formula & symmetry & case & functional & remark & result \\
\hline
bare MgO(100) & - & O atom (bonded to 2 H, and to Mg of the surface; donating an H bond to O) of intact adsorbed H2O, coverage 0.71 per nm² & r²SCAN ΔSCF on r²SCAN+rVV10 geometries & not checked against measurements & shift in O 1s core ionisation energy relative to oxygen attached to 2 H in H$_2$O gas -1.99 eV; O 1s CLS in the initial-state approximation, relative to O bonded to 2 H in an isolated H$_2$O molecule -0.02 eV; O 1s BE shift due to final-state effects, referenced to O with 2 bonded H neighbors in H$_2$O vapor -1.97 eV \\
a (001) superlattice of perovskite SrTiO3 and BaTiO3 & - & 1 and 1 cation planes in turn, stress-free, space group Cm & r²SCAN+rVV10 & not checked against measurements & mean bond distance around Sr 2.755 Å; minimum bond length around Sr 2.679 Å; Sr effective coordination number 11.8; largest deviation of Sr from its ideal lattice site 0.10 Å; mean bond distance around Ba 2.822 Å; minimum bond length around Ba 2.755 Å \\
low-density a-InGaZnO$_4$ (ρ = 4.75 g/cm³) & - & O atom (bonded to 1 In and 1 Ga at 1.77 to 1.98 Å), defect-free, melt-quenched sample 4 & r²SCAN with semicore states & such values missed their lab check; a learned potential made the glass & ¹⁷O QCC (C_Q) -6.14 MHz \\
Co & Fm$\bar{3}$m & B$_{\mathrm{i}}$ diffusion, ferromagnetic state, highest-energy saddle for three-dimensional migration, B–Co coordination number 6 & RPBE & rough, from a coarse k-mesh & relaxation volume 8.7 Å3 \\
dissociation step *CHNH → *CH + *NH on the (111) facet of Mo & - & - & harmonic transition-state theory on rev-vdW-DF2 & this method missed its lab check on barriers & 200 °C forward rate constant, log10(k/s⁻¹) 9.2; 300 °C forward rate constant, log10(k/s⁻¹) 9.9; 400 °C forward rate constant, log10(k/s⁻¹) 10.4; log10(k$_{rev}$/s⁻¹) at 300 °C, per site at unit coverages 1.7 \\
gaseous SO2F & - & name: fluorodioxosulfur & binary-encounter-Bethe (BEB) theory on Hartree-Fock orbitals with an ωB97M-V threshold & not checked against measurements & electron-impact ionization rate constant (Maxwellian EEDF, T$_e$ = 2 eV) 2.1e-17 m³/s; electron-impact ionization rate constant (Maxwellian EEDF, T$_e$ = 3 eV) 2.9e-16 m³/s; electron-impact ionization rate constant (Maxwellian EEDF, T$_e$ = 5 eV) 3e-15 m³/s; electron-impact ionization rate constant (Maxwellian EEDF, T$_e$ = 10 eV) 2.3e-14 m³/s \\
zincblende SiC & - & Mn replacing Si, most stable geometry for each charge state & DFT (r2SCAN) & not checked against measurements & lowest principal value of the defect elastic dipole, q = -1, Fermi energy at the valence-band maximum (expansion positive) 1.8 eV; median eigenvalue of P$_{ij}$ for q = -1 and E$_F$ = E$_v$ (positive = lattice expansion) 8.5 eV; largest principal elastic dipole component, q = -1, Fermi level referenced to and set at the VBM (positive sign for lattice dilation) 8.5 eV \\
the gas-phase dissociation Ti(NMe2)4⁺ → Ti(NMe2)3⁺ + NMe2 & - & - & ωB97M-V//ωB97X-D3(BJ) & not checked against measurements & fragmentation energy at 0 K 2.20 eV \\
the reaction SiH2N(C(CH3)(NCH3))(CH3)* → Me-amd* + SiH2* on Si-terminated MnP-type RhSi(011) (axes b < a < c) & - & Me-amd: N,N'-dimethylacetamidinate & harmonic transition-state theory on optB88-vdW//rev-vdW-DF2 & the same calculation in rev-vdW-DF2 missed its lab check on barriers & 200 °C forward rate constant, log10(k/s⁻¹) 7.6; 300 °C forward rate constant, log10(k/s⁻¹) 8.5; 400 °C forward rate constant, log10(k/s⁻¹) 9.1; log10(k$_{rev}$/s⁻¹) at 300 °C, per site at unit coverages 8.6 \\
reaction Ni(iPr-dad)* → Ni(CH3CH(CH3)NCHCHNC(CH3)CH3)* + H* on Ni(111) & - & iPr-dad: 1,4-diisopropyl-1,4-diazabutadiene & r²SCAN+rVV10//rev-vdW-DF2 & the same calculation in rev-vdW-DF2 missed its lab check & activation energy (E$_a$) relative to the adsorbed reactant state 0.53 eV \\
bare W(110) vs. a-InGaZnO$_4$ (6.9 OH/nm²) & - & initial uptake of tetrakis(dimethylamido)hafnium after the inhibitor aniline (100 Pa; a layer with a one-molecule gap in each cell wherever it stays), precursor gas at 10 Pa & transition-state theory on r²SCAN+rVV10 (no better than guessing on published processes) & this method missed its lab check on sticking probabilities; first steps on ideal surfaces, not a film's selectivity; one patch of a glass that a learned potential made; the slab has a lower form; this approach missed its lab check on selectivity; uptake on InGaZnO4 may be too low; uptake on W(110) may be too high & log10 of the uptake rate ratio of W(110) to InGaZnO$_4$ at 150 °C 11.0; log10 of the uptake rate ratio of W(110) to InGaZnO$_4$ at 250 °C 10.8 \\
SiGe:Al (F-43m, N_Al = 7.3×10²⁰ cm⁻³, 3.12% of Ge sites) & - & ordered alloy supercell, periodic charge-neutral doping, pristine r2SCAN lattice constants, SOC not included & LAK on r²SCAN geometries & not checked against measurements & Fermi energy measured down from the top of the valence band in the dopant-free host with as many holes and a uniform neutralizing background 0.289 eV \\